Simulation summary

Within LAK on r²SCAN geometries, an In atom (neighbours O at 2.08, 2.11, 2.21, 2.25, 2.42 and 2.46 Å; nearest metal Ga at 3.18 Å; 5.35 Å from the defect) at an O vacancy (charge +1; the missing O was bonded to 2 In, 1 Ga and 1 Zn; nearest metals Zn at 1.8 Å, In at 2.0 Å, Ga at 2.1 Å, In at 3.1 Å and Ga at 3.6 Å) in a-InGaZnO$_{4}$ cooled at a rate of 3 × 10¹² K/s (remark: a learned potential made the glass; it may ionize in a larger cell; this form is never the stable one in HSE06) is found to have an integrated s spin density within the atom's PAW sphere of 0.003 electrons, a p-orbital spin population in the atom's PAW sphere of 0.001 electrons and a d-orbital spin population in the atom's PAW sphere of 0.000 electrons.